Calculated properties

- the reaction cyclo[CCHCHCHCH]* → CHCHCHCHC* on Mo(321): optB88-vdW//rev-vdW-DF2 (remark: the same calculation in rev-vdW-DF2 missed its lab check; the barrier may be far too high, as the path may not begin at the reactant's lowest pose) activation energy from the adsorbed reactant 1.24 eV
- a-InGaZnO4 model prepared by cooling at 270 K/ps, O atom (neighbours Ga at 1.79 Å (which has 4 O), Ga at 1.82 Å (4 O), In at 2.55 Å (4 O); 2.3 Å from the defect) at an O vacancy (charge 0; the missing O was bonded to 2 In and 1 Ga; nearest metals In at 1.0 Å, In at 2.2 Å, Ga at 2.9 Å, Ga at 3.4 Å and Zn at 3.7 Å), 1 eV broadening applied, energy calibrant: measured ZnO peak: r2SCAN with half a core hole (remark: not checked against measurements; a learned potential made the glass; the structure isn't a minimum in HSE06) O K-edge absorption cross section at the 1st of 4 peaks 1.01 Mb, cross section at the 2nd of 4 maxima in the O K-edge NEXAFS 1.13 Mb, O K-edge XANES peak cross-section (peak 3 of 4) 0.68 Mb, O K-edge NEXAFS peak height (absolute cross section, 4th of 4 peaks) 0.60 Mb
- freestanding (101)-oriented tetragonal HfO2 (P42/nmc) thin film with a thickness of 5 cation layers, orientation given for a 3.6 × 3.6 × 5.2 Å bulk cell, each surface carrying 3 adsorbed H2O per 45 Å²: LDA on r2SCAN+rVV10 geometries (remark: the same calculation in r2SCAN+rVV10 missed its lab check; it may have no barrier to the lower form; only metastable) surface energy γ (mean of both faces, relative to the crystal and free H2O at 0 K) -0.22 J m⁻², ΔE per adsorbed H2O with respect to the clean film (negative when adsorption is favored) -1.578 eV
- copper (Cu) [Fm-3m], step edge parallel to [001] between (110) terraces, obtained from the unreconstructed stepped (210) surface with single-layer steps and 3.8 Å terraces: DFT (PBEsol) (remark: the same calculation in r2SCAN+rVV10 missed its lab check) step formation energy E_step per unit cell along the step 165 meV, formation energy per unit length of step edge 46.3 meV/Å
- the reaction CH3NH* → CH3N* + H* on Ir(111): rev-vdW-DF2 (remark: not checked against measurements) surface reaction energy ΔE, each adsorbate in its own cell -0.46 eV
- Al/Ta co-substituted Pca2₁ HfO2 (Al on 3.12% of cation sites, Ta on 3.12% of cation sites), zero stress, single Hf30AlTaO64 SQS, homogeneous polarization switching via the tetragonal phase: r2SCAN meta-GGA (remark: not checked against measurements; the tetragonal structure is distorted) energy barrier to polarisation reversal, ΔEb 63.9 meV per formula unit, energy of the switched state relative to the initial state, with the dopant sites unchanged -0.5 meV per formula unit, Psp (half the switching charge along c) 49.6 μC cm⁻²
- methylated a-SiO2 representing SiOCH, with surface densities of 2.8 nm⁻² for Si-CH3 and 1.4 nm⁻² for OH, reaction [C4H12NSi]* + RuCpEt(CO)2 → [C4H12NSi]Ru(C5H5)Et(CO)* + CO (RuCpEt(CO)2 = dicarbonyl(cyclopentadienyl)(ethyl)ruthenium) at a full inhibitor layer of bis(dimethylamino)dimethylsilane (bound by SiMe2(NMe2)2 + H* → SiC4H12N* + C2H7N; 0.7 per nm²), 1.45 nm² supercell: HSE06-D3(BJ)//r2SCAN+rVV10 (remark: not checked against measurements; one patch of a glass that a learned potential made; the slab may have a lower form) ΔE, separated reactants → adsorbed products 1.19 eV, reaction energy from the separated reactants to the separated products 1.20 eV
- zinc(II) oxide (ZnO) [P6_3mc], fluorine replacing oxygen at the prismatic stacking fault on the (11-20) plane, fault vector 1/2[1-101], defect charge q = +1: r2SCAN meta-GGA net atomic charge of F from Bader analysis, site nearest the fault plane -0.81 e, d_min(F–X) at the site nearest the fault plane, X = any neighboring atom 2.075 Å, Q_Bader(F), far from the fault -0.81 e, nearest-neighbor distance of F far from the fault 2.162 Å